crystal & symmetry & system & theory & remark & result \\
\hline
single Sr atom on free-standing monolayer 1H-TaS2 with a single Ta vacancy & - & - & RPBE on rev-vdW-DF2 geometries & the same calculation in r2SCAN+rVV10 missed its lab check; the highest hop lies on one face, not in the crossing & transition-state energy relative to the isolated atom, for passage through the sheet -3.55 eV; energy relative to an adatom on the pristine sheet at the transition state for passing through 0.56 eV \\
pristine Cu(111) against a methylated amorphous SiO2 model of SiOCH bearing 2.8 Si-CH3 and 1.4 OH groups per nm² & - & initial uptake of bis(ethylcyclopentadienyl)ruthenium after the inhibitor bis(dimethylamino)dimethylsilane (100 Pa; a full layer wherever it stays), precursor at 10 Pa & transition-state theory on rev-vdW-DF2//r2SCAN+rVV10 (no better than guessing on published processes) & this method missed its lab check on sticking probabilities; first steps on ideal surfaces, not a film's selectivity; one patch of a glass that a learned potential made; the limits are for a further step that takes 1 s or no time; the slab may have a lower form; this approach missed its lab check on selectivity; uptake on Cu(111) may be too high; uptake on SiOCH may be too high & minimum log10 ratio of the uptake rate on Cu(111) to that on SiOCH at 150 °C 21.1; minimum log10 ratio of the uptake rate on Cu(111) to that on SiOCH at 250 °C 16.1; minimum log10 ratio of the uptake rate on Cu(111) to that on SiOCH at 350 °C 13.0; maximum log10 ratio of uptake rates, Cu(111) over SiOCH, at 150 °C (upper bound) 23.3; maximum log10 ratio of uptake rates, Cu(111) over SiOCH, at 250 °C (upper bound) 17.9; maximum log10 ratio of uptake rates, Cu(111) over SiOCH, at 350 °C (upper bound) 14.4 \\
bare Ru(0001) surface & - & reaction [C4H10O3P]H* + Hf(MeCp)2Me(OMe) → [C4H10O3P]Hf(MeCp)2(OMe)* + CH4 (Hf(MeCp)2Me(OMe) = methoxo(methyl)bis(methylcyclopentadienyl)hafnium) at a full inhibitor layer of butylphosphonic acid (bound by BuPO3H2 → PC4H10O3* + ½ H2; 5.7 per nm²), 1.57 nm² cell & optB88-vdW//r2SCAN+rVV10 & not checked against measurements; from a constrained structure, not a true saddle; its electronic state is in doubt; the reference layer relaxed to a lower form & apparent activation energy relative to the separated reactants 5.78 eV; activation energy from the adsorbed state 6.68 eV \\
Ag substituting for one Rh atom at a depth of 0.2 Å in Al/Rh-terminated RhAl(110) & - & - & r2SCAN+rVV10 on rescaled rev-vdW-DF2 geometries & the same calculation in rev-vdW-DF2 missed its lab check on pure metals & E_sub (Ag replacing Rh, solid Ag and Rh as references) 1.17 eV; E_segr from a like site at 4.3 Å depth to this site (negative if exothermic) -1.56 eV \\
hydroxylated anatase TiO2(001) (4.7 terminal OH per nm²) with adsorbed CF3COOH & - & coverage 0.78 per nm², intact & rev-vdW-DF2//r2SCAN+rVV10 & not checked against measurements; the real surface's reconstruction is left out & E_slab+ads − E_slab − E_ads,free -0.83 eV \\
a-In–Ga–Zn–O with cation ratio In:Ga:Zn = 2:2:1 & - & O atom (bonded to 1 In, 1 Ga and 1 Zn; 3.51 Å from the defect) at interstitial H (charge -1; as H on metal; nearest metals In at 1.8 Å, In at 2.1 Å, Ga at 3.3 Å, Zn at 3.4 Å and In at 3.6 Å) & LAK on r2SCAN geometries & such values missed their lab check; a learned potential made the glass; usually not the lowest form at this charge & nuclear quadrupole coupling constant C_Q of ¹⁷O 5.44 MHz \\
gas-phase reaction GeH3(iBu) → GeH3 + iBu & - & - & CCSD(T)//PBE0-D3(BJ) & - & ΔH_diss(298 K) of the bond 317.4 kJ/mol \\
amorphous InGaZnO4 cooled from the melt at 270 K/ps & - & O atom (neighbours Ga at 1.84 Å (which has 4 O), Zn at 1.98 Å (4 O), Zn at 2.15 Å (4 O), In at 2.20 Å (5 O)), defect-free, quenched sample 2 & HSE06 ΔSCF on r2SCAN geometries & not checked against measurements; a learned potential made the glass & O 1s core-level binding energy shift relative to the O average in the defect-free film 0.37 eV \\
O interstitial in amorphous In-Ga-O (In:Ga = 1:5) & - & at a site where it rests at charge 0 as a peroxide ion, with O bonded to Ga at 1.91 Å, Ga at 2.04 Å, and O bonded to Ga at 2.08 Å, Ga at 2.21 Å, Fermi level at the conduction band minimum, against ½O2 & HISS & a learned potential made the glass; not checked against measurements, and a related check on crystals missed; a single hole may be bound too weakly; one site in one model; includes a lasting rearrangement of the glass & formation energy of the defect in the -1 charge state -0.60 eV \\
argutite (germanium dioxide) & - & H_i–Ga_Ge pair, charge 0, C1 symmetry, local vibrational mode: the 3rd highest of 3, a bend or wag of H across its bond to O & r²SCAN & may lie within the host's longitudinal optical band & mode frequency (harmonic) 876 cm^-1 \\
gas-phase ion-pair formation e⁻ + Ru(Me-amd)2 → Ru(Me-amd)⁺ + Me-amd⁻ + e⁻ & - & Me-amd: N,N'-dimethylacetamidinato & B2GP-PLYP-D3(BJ)//ωB97X-D3(BJ) & not checked against measurements & thermodynamic energy threshold E_thr at 0 K 8.64 eV \\
Al_1 on Pt(111) & - & - & r2SCAN+rVV10 & the program warned about an electronic state & nearest-neighbour distance to Pt at the saddle point for the most facile hop 2.33 Å; height above the topmost atom of the clean surface at the saddle point of the lowest-barrier hop 1.77 Å; Bader charge at the transition state of the lowest-barrier hop 1.47 e; abs(ms) of the adatom from Hirshfeld partitioning, saddle point of the lowest-barrier hop 0.00 Bohr magnetons \\
periclase (magnesium oxide) & - & Er_Mg, charge +1, no free-carrier scattering, 1e20 defects/cm³ & r2SCAN + T-matrix and Boltzmann transport & this method missed its lab check on dopants that give free carriers; the defect's scattering is probably a little low & LTC at room temperature with the defect modelled solely by changes in interatomic force constants 46.3 W/m·K \\
amorphous Al2O3 surface bearing 7.2 OH groups per nm² & - & acetone adsorbed, 1.11 nm² cell, gas at 10 Pa & transition-state theory on r2SCAN+rVV10 & not checked against measurements; includes a surface proton's move; one patch of a glass that a learned potential made; the slab has a lower form & log10 of the equilibrium site occupancy (fraction of sites) by the intact molecule at 250 °C, neglecting reactions -3.3 \\
isolated neutral Al–Tl atom pair & - & lowest electronic state found, head-on collision, by centre-of-mass energy & scalar-relativistic PBE0 & not checked against measurements; lacks spin-orbit coupling, which matters here & minimum internuclear distance at a collision energy of 1 eV 2.005 Å; minimum internuclear distance at a collision energy of 3 eV 1.861 Å; minimum internuclear distance at a collision energy of 10 eV 1.617 Å; minimum internuclear distance at a collision energy of 30 eV 1.350 Å; minimum internuclear distance at a collision energy of 100 eV 1.063 Å \\
amorphous In-Ga-Zn oxide (In:Ga:Zn = 3:1:2) & - & O atom (bonded to 2 In and 1 Ga; 2.73 Å from the defect) at interstitial H (charge -1; as H on metal; nearest metals Zn at 1.7 Å, Ga at 1.8 Å, In at 2.6 Å, Ga at 3.2 Å and Zn at 3.2 Å) & r²SCAN & not checked against measurements; a learned potential made the glass; usually not the lowest form at this charge; without the cell's charged background, about 0.2 eV higher per unit of positive charge; with the core hole its sign may differ & O 1s BE shift (initial state only) vs. mean O BE of the defect-free film 0.43 eV; O 1s binding energy shift in the initial-state approximation, relative to the same atom without the defect -0.20 eV \\
the reaction Al(CH3)3F* → Al(CH3)3* + F* on Mo(321) & - & - & optB88-vdW//rev-vdW-DF2 & the same calculation in rev-vdW-DF2 missed its lab check; a bond is so stretched that an adsorbate may be little more than its pieces; only an estimate, as no saddle converged & intrinsic activation energy of the surface step, from the adsorbed reactant 0.36 eV \\
Al (aluminum) & #225 & Ga_Al & r2SCAN + defect scattering theory & - & residual resistivity per atomic percent in the dilute limit 0.245 μΩ cm per at.% \\
an O vacancy near the interface of amorphous Al2O3 on amorphous InGaZnO4 & - & 1.4 Å into the amorphous Al2O3 from interface 2 & HISS & one site in one model; a metastable level in HSE06; the same calculation in HSE06 missed its lab check & thermodynamic transition level ε(+1/0) relative to the valence band maximum of amorphous InGaZnO4 3.30 eV \\
beta-gallium oxide & - & Cr_Ga, on the Ga site with 6 O neighbours at a mean 2.00 Å, net spin 2 μB at charge +1 and 3 μB at charge 0 & DD-r2SCAN & such values missed their lab check & FWHM at 0 K of the luminescence from electron capture by a centre of charge +1 0.62 eV \\
(001)-oriented ferroelectric PbTiO3 film (P4mm) sandwiched between short-circuited iridium-terminated IrAl(001) electrodes & - & 17 cation planes thick, ending in TiO2, CsCl-type IrAl strained to fit the film, abrupt single-domain model & PBEsol on r2SCAN+rVV10 geometries & the same calculation in r2SCAN+rVV10 missed its lab check; the electrode is strained by up to 8.3%; carriers spilled into the film in r2SCAN+rVV10, so barriers and fields reflect a pinned band edge, not the interface; includes any change in the interface's bonding & change in electron Schottky barrier height on polarization reversal (P away from minus toward the electrode) 0.79 eV \\
scandium-doped wurtzite GaN (50% of cation sites) & - & (0001) film at -1% biaxial strain, one quasi-random Ga24Sc24N48 cell & r²SCAN & not checked against measurements & √(C33^D/ρ) 6.80 km s⁻¹ \\
gaseous VOCl2 & - & name: dichlorooxovanadium & ωB97M-V//ωB97X-D3(BJ) & not checked against measurements; unsure, as CCSD(T) disagrees & vertical ionization energy 10.49 eV; adiabatic ionisation potential (AIP) 10.12 eV \\
a-In–Ga–Zn–O with cation ratio In:Ga:Zn = 5:1:3 & - & In atom (bonded to 5 O; to 6 O without the defect; 2.31 Å from the defect) at an O vacancy (charge +2; the missing O was bonded to 3 In and 1 Ga; nearest metals In at 2.3 Å, In at 2.3 Å, Ga at 2.5 Å, In at 2.6 Å and In at 3.4 Å) & HSE06 on r2SCAN geometries & such values missed their lab check, which had only other elements; a learned potential made the glass & ¹¹⁵In quadrupolar coupling constant C_Q 121 MHz \\